Calculated properties

Within r²SCAN+rVV10, the reaction Si-C + HBr → Si-Br + H-C of one molecule with one Si-C bond in amorphous Si42C10O64 cell representing H-free SiOC with 9 at.% C (at one 1.97 Å Si–C bond picked for a low product, with the attacked Si bonded to 3 O and 1 C, and the leaving C to 4 Si at 100°, 110° and 111° to the bond) (remark: not checked against measurements; the glass is a bond-switching model) is found to have an initial-state energy (molecule next to the bond) referenced to the free gas and the bare glass of -0.44 eV.
The reaction Sn-O + CH3OH → Sn-OCH3 + H-O of one molecule with one Sn-O bond in non-crystalline SnO2 (single 1.93 Å bond picked for low TS energy, attacked Sn 5-fold coordinated by O, leaving O 2-fold coordinated by Sn, bond angle at that O 141°) was studied in PBE0-D3(BJ) on r²SCAN+rVV10 geometries (remark: not checked against measurements; a learned potential made the glass; other bonds change too; the search is unsure in glasses with a metal), where its initial-state energy (molecule next to the bond) referenced to the free gas and the bare glass equals 0.56 eV.
The reaction Ge-Se + HCl → Ge-Cl + H-Se of one molecule with one Ge-Se bond in non-crystalline GeSe2 (single typical site: bond length 2.38 Å, Ge under attack with 4 Se neighbors, departing Se with 2 Ge neighbors and a bond angle of 80°) was studied in PBE0-D3(BJ) on r²SCAN+rVV10 geometries (remark: not checked against measurements; a learned potential made the glass), where its initial-state energy (molecule next to the bond) referenced to the free gas and the bare glass equals -0.46 eV.
Within r²SCAN+rVV10, the reaction Al-O + H2 → Al-H + H-O of one molecule with one Al-O bond in non-crystalline Zr2Al2O7 (for cleavage of one 1.81 Å bond chosen for its low final-state energy, with attack on Al bound to 5 O and the leaving O bridging 2 Al and 1 Zr at 104° and 136° to the cleaved bond) (remark: not checked against measurements; a learned potential made the glass; the search is unsure in glasses with a metal) is found to have an initial-state energy (molecule next to the bond) referenced to the free gas and the bare glass of 0.94 eV.
Within PBE0-D3(BJ) on r²SCAN+rVV10 geometries, the reaction Ge-O + CH3OH → Ge-OCH3 + H-O of one molecule with one Ge-O bond in non-crystalline GeO2 (single typical site: bond length 1.76 Å, Ge under attack with 4 O neighbors, departing O with 2 Ge neighbors and a bond angle of 116°) (remark: not checked against measurements; a learned potential made the glass) is found to have an initial-state energy (molecule next to the bond) referenced to the free gas and the bare glass of 0.16 eV.
Within PBE0-D3(BJ) on r²SCAN+rVV10 geometries, the reaction Si-C + H2S → Si-SH + H-C of one molecule with one Si-C bond in Si40C44H60 model of a-SiC:H at 42 at% H (one reaction site selected for a low transition state, bond length 1.9 Å, 4 C on the attacked Si, 4 Si on the leaving C, angles to that bond at C of 84°, 104° and 136°) (remark: not checked against measurements; the glass is a bond-switching model) is found to have an initial-state energy (molecule next to the bond) referenced to the free gas and the bare glass of -0.16 eV.
Within r²SCAN on r²SCAN+rVV10 geometries, the reaction Y-O + NH3 → Y-NH2 + H-O of one molecule with one Y-O bond in amorphous Y2O3 (at one 2.44 Å bond picked as typical, with the attacked Y bonded to 6 O, and the leaving O to 4 Y at angles of 100°, 106° and 142° to the bond) (remark: not checked against measurements; a learned potential made the glass; other bonds change too; the search is unsure in glasses with a metal; counted from a lower form of the glass) is found to have an initial-state energy (molecule next to the bond) referenced to the free gas and the bare glass of 0.28 eV.
The reaction Al-O + H2 → Al-H + H-O of one molecule with one Al-O bond in amorphous Al2SiO5 (at one 1.74 Å bond picked as typical, with the attacked Al bonded to 4 O, and the leaving O to 3 Al at angles of 100° and 129° to the bond) was studied in rev-vdW-DF2 on r²SCAN+rVV10 geometries (remark: not checked against measurements; a learned potential made the glass; the search is unsure in glasses with a metal), where its initial-state energy (molecule next to the bond) referenced to the free gas and the bare glass equals 1.19 eV.
The reaction Sn-O + NH3 → Sn-NH2 + H-O of one molecule with one Sn-O bond in non-crystalline ZnSnO3 (at one 1.96 Å bond chosen for a low-energy saddle point, where the Sn under attack has 5 O neighbours and the leaving O has 1 Sn and 2 Zn, its other bonds lying at 110° and 112° to this one) was studied in r²SCAN+rVV10 (remark: not checked against measurements; a learned potential made the glass; other bonds change too; the search is unsure in glasses with a metal; includes a lasting rearrangement of the glass), where its initial-state energy (molecule next to the bond) referenced to the free gas and the bare glass equals 0.46 eV.
Within r²SCAN on r²SCAN+rVV10 geometries, the reaction Si-O + H2S → Si-SH + H-O of one molecule with one Si-O bond in p-OSG (SiCOH) with 2 CH3 per 3 Si (cell composition Si27C18O45H54) (attack on Si bonded to 3 O and 1 C, cleaving one typical 1.63 Å bond to O that bridges 2 Si at 143°) (remark: not checked against measurements; the glass is a bond-switching model) is found to have an initial-state energy (molecule next to the bond) referenced to the free gas and the bare glass of -0.18 eV.
The reaction As-As + HF → As-F + H-As of one molecule with one As-As bond in non-crystalline As2Se3 (chosen typical bond 2.52 Å, attacked As 2×Se + 1×As, leaving As 2×Se + 1×As at 93°, 106° to the bond) was studied in r²SCAN on r²SCAN+rVV10 geometries (remark: not checked against measurements; a learned potential made the glass), where its initial-state energy (molecule next to the bond) referenced to the free gas and the bare glass equals 0.03 eV.
The reaction Ge-Se + CH3OH → Ge-OCH3 + H-Se of one molecule with one Ge-Se bond in amorphous GeSe (at one 2.36 Å bond picked for a low transition state, with the attacked Ge bonded to 4 Se, and the leaving Se to 2 Ge at an angle of 97° to the bond) was studied in r²SCAN on r²SCAN+rVV10 geometries (remark: not checked against measurements; a learned potential made the glass), where its initial-state energy (molecule next to the bond) referenced to the free gas and the bare glass equals -0.39 eV.
Within rev-vdW-DF2 on r²SCAN+rVV10 geometries, the reaction Ti-O + NH3 → Ti-NH2 + H-O of one molecule with one Ti-O bond in non-crystalline TiSi2O6 (one representative bond, d(Ti–O) = 1.93 Å, forming ∠Ti–O–Ti = 92° and 128°, attacked Ti bound to 5 O, leaving O to 3 Ti) (remark: not checked against measurements; a learned potential made the glass; other bonds change too; the search is unsure in glasses with a metal) is found to have an initial-state energy (molecule next to the bond) referenced to the free gas and the bare glass of -1.05 eV.
Within PBE0-D3(BJ) on r²SCAN+rVV10 geometries, the reaction Al-O + H2O → Al-OH + H-O of one molecule with one Al-O bond in amorphous LaAlO3 (at one 1.76 Å bond picked for a low transition state and for a low product, with the attacked Al bonded to 4 O, and the leaving O to 2 Al and 1 La at angles of 95° and 121° to the bond) (remark: not checked against measurements; a learned potential made the glass; other bonds change too; the search is unsure in glasses with a metal; the energy may include a settling of the glass) is found to have an initial-state energy (molecule next to the bond) referenced to the free gas and the bare glass of -0.48 eV.
The reaction B-C + CH3OH → B-OCH3 + H-C of one molecule with one B-C bond in amorphous SiBCN with 8% H (modelled as Si28B24N54C8H10) (at one 1.55 Å bond picked as typical, with the attacked B bonded to 2 N and 1 C, and the leaving C to 2 B and 2 Si at angles of 99°, 111° and 118° to the bond) was studied in PBE0-D3(BJ) on r²SCAN+rVV10 geometries (remark: not checked against measurements; the glass is a bond-switching model; this glass's gap and easiest reactions may be those of defects), where its initial-state energy (molecule next to the bond) referenced to the free gas and the bare glass equals -0.75 eV.
Within PBE0-D3(BJ) on r²SCAN+rVV10 geometries, the reaction Si-Si + NH3 → Si-NH2 + H-Si of one molecule with one Si-Si bond in glassy SiO_x at x = 1.75 (Si40O70 structural model) (at a 2.35 Å bond chosen as representative, where the Si under attack is bound to 3 O and 1 Si and the departing Si to 3 O and 1 Si, the latter's back bonds at 102°, 103° and 132° to the bond) (remark: not checked against measurements; the glass is a bond-switching model) is found to have an initial-state energy (molecule next to the bond) referenced to the free gas and the bare glass of -0.54 eV.